First-principles data

magnesium- and silicon-codoped wurtzite Al0.67Sc0.33N, with 4.17% and 4.17% of cation sites occupied, respectively, no applied stress, one quasirandom Al28Sc16Si2Mg2N48 supercell, single-domain homogeneous reversal by way of the h-BN-type structure
functional: DFT (LDA)
remark: not checked against measurements
barrier height for polarization switching: 48.0 meV per formula unit
E_reversed − E_initial (dopants fixed in place): 3.9 meV per formula unit
spontaneous polarisation along c, taken as half the switched charge: 110.2 μC/cm2

clean Cu(111), C atom (bonded to 2 H, N and C; one of 4 alike) of intact adsorbed Hf(NEtMe)4, at a coverage of 0.67/nm²
functional: RPBE ΔSCF on r²SCAN+rVV10 geometries
remark: its lab check passed, but had no case like this
C 1s BE (vs. EF, one-point calibration to experiment): 285.58 eV

amorphous In-Zn-O with In:Zn = 1:2, In atom (bonded to 6 O; 3.37 Å from the defect) at interstitial H (charge +1; as a hydroxyl; nearest metals Zn at 2.4 Å, Zn at 2.5 Å, Zn at 2.6 Å, Zn at 2.7 Å and In at 2.7 Å)
functional: HSE06 on r²SCAN geometries
remark: such values missed their lab check, which had only other elements; a learned potential made the glass
C_Q (e²qQ/h) of ¹¹⁵In: 285 MHz

(-111)-oriented monoclinic ZrO2 after surface hydroxylation (4.5 × 10¹⁴ OH/cm² in bridging sites), intact adsorbed HexSH, at a coverage of 0.75/nm²
functional: r²SCAN on r²SCAN+rVV10 geometries
remark: at best metastable, as a reacted form is lower
adsorbate-induced vacuum level shift relative to the adsorbate-free surface: -0.31 eV

α-cristobalite SiO2(101) with 4.9 Q³ silanols/nm², O atom (in C6H16O4V; bonded to H and V; accepting 2 H bonds from O, donating an H bond to O; one of 2 alike) of the adsorbed product of the step O-VO(OiPr)2* + H2O → O-V(OH)2(OiPr)2* (earlier: VO(OiPr)3 binds at O-H and loses OiPr as iPrOH), at a coverage of 0.61/nm²
functional: HSE06 ΔSCF on r²SCAN+rVV10 geometries
remark: not checked against measurements; the product may have lower forms
core-level O 1s binding-energy shift (relative to O bonded to V in gaseous VO(OiPr)3): 0.69 eV

outward F diffusion step at the Ti5Si3(0001) surface terminated by Si and Ti, 10.4 F/nm² adlayer (5/cell), weakest-bound atom, 2.15–4.3 Å deep → subsurface ≤ 2.15 Å deep, most stable site of each range, rest on the surface
functional: RPBE on rescaled rev-vdW-DF2 geometries
remark: not checked against measurements
overall activation energy (no ZPE): 0.88 eV

cubic La2O3 [Ia-3], interstitial N
functional: r²SCAN with HSE06 band edges
remark: a lower state may be missing; a further charge may be stable
most positive stable charge state: 3 e
lowest stable defect charge state: -3 e

bond-breaking attack by aqueous H2O2, whose O–O bond stays intact, on the Zr–O bond of the Zr-silicate model cluster Zr(OH)3–OSi(OH)3, 3 extra explicit H2O, [etchant] = 1 M, incoming ligand coordinates to the metal first
functional: ωB97M-V/SMD//B3LYP-D4
remark: this method missed its lab check; includes the metal's uptake of water; the metal may hold too few waters; forms with a further bridge, which can be much lower, were left out
G(reactant complex) − G(separated reactants) at 25 °C: -35.3 kJ/mol
Gibbs free energy of TS3 (2 H transfers) relative to the separated reactants at 25 °C: -26.1 kJ/mol

gaseous Fe(CO)3(py), name: tricarbonyl(pyridine)iron
functional: B2GP-PLYP-D3(BJ)//ωB97X-D3(BJ)
remark: not checked against measurements; spin-contaminated; a ground state's spin is unsure
adiabatic ionization energy (AIE): 6.01 eV

the gas-phase dissociative ionization e⁻ + FeCpH(CO) → FeH(CO) + Cp⁺ + 2 e⁻
functional: CCSD(T)//ωB97X-D3(BJ)
remark: not checked against measurements; some of this molecule's thresholds have a large triples correction
minimum energy thermochemically required for the reaction at 0 K: 11.94 eV

amorphous Al2SiO5, reaction Al-O + HCl → Al-Cl + H-O of one molecule with one Al-O bond, at one 1.92 Å bond picked for a low transition state, with the attacked Al bonded to 5 O, and the leaving O to 3 Al at angles of 124° and 127° to the bond, with the molecule beside it, before it reacts
functional: r²SCAN+rVV10
remark: a learned potential made the glass
attacked-Al Bader charge: 2.51 e
partial charge (Bader) on the leaving O: -1.66 e
QTAIM charge of the molecule's Cl atom: -0.44 e
net atomic charge of the transferred H from Bader analysis: 0.41 e

an O vacancy with added NH near the interface of amorphous SiO2 on amorphous InGaZnO4, 0.7 Å into the amorphous InGaZnO4 from interface 2
functional: hybrid DFT (HSE06)
remark: one site in one model; the passivant doesn't stay bonded at the defect; not checked against measurements
binding energy with respect to a gas-phase NH radical, positive when bound, with charge q = +1 before and after: 3.93 eV

the gas-phase abstraction WOF4 + SiCl3 → WOF3 + SiCl3F
functional: PBE0-D3(BJ)//ωB97X-D3(BJ)
remark: the same calculation in ωB97M-V missed its lab check on activation energies; strong spin-orbit coupling is left out
ΔH‡(298 K) relative to separated reactants on the doublet surface: 23.0 kJ/mol

amorphous HfO2 surface carrying 6.7 × 10¹⁴ OH/cm², band of the O-H stretch of hydrogen-bonded OH bonded to Hf (one mode per cell) at the reacting site before the step O-H* + HfCl4 → O-HfCl3* + HCl, lateral cell size 1.2 nm²
functional: r²SCAN+rVV10
remark: such values missed their lab check in r2SCAN+rVV10; one small patch, and a learned potential made the glass; rough for a hydrogen-bonded group
fundamental frequency in the Morse oscillator model: 3440 1/cm

polar orthorhombic (Pca21) Hf0.5Zr0.5O2 with Ti on 12.5% of the cation sites, coherently strained (111) film, +2% biaxial, disorder represented by one Hf14Zr14Ti4O64 quasirandom cell, single ferroelectric domain, 1-axis long, 3-axis parallel to the fluorite-referenced polarization
functional: DFT (LDA)
remark: not checked against measurements
effective d33 of a film clamped by its substrate, along the film normal: -1.77 pm/V

ordered Hf0.5Zr0.5O2 [No. 7], Al_Hf center, total magnetic moment 2 μB for q = +1 and 1 μB for q = 0
functional: HSE06 + one-dimensional multiphonon theory
remark: the same atoms are lower as another defect; the host also self-traps holes; from an extrapolated curve; such values missed their lab check badly, and real capture can be far faster
direct non-radiative multiphonon capture cross-section for holes at room temperature, defect initially in charge state 0: 2.9e-16 cm²
direct non-radiative multiphonon capture cross-section for holes at 150 K, defect initially in charge state 0: 1.2e-16 cm²
direct non-radiative multiphonon capture cross-section for holes at 450 K, defect initially in charge state 0: 4.8e-16 cm²
Cp (300 K, direct multiphonon capture, defect charge q = 0 before capture): 2.2e-09 cm³/s
Ea of the hole-capture cross-section σp(T) around 300 K (initial charge state q = 0): 0.03 eV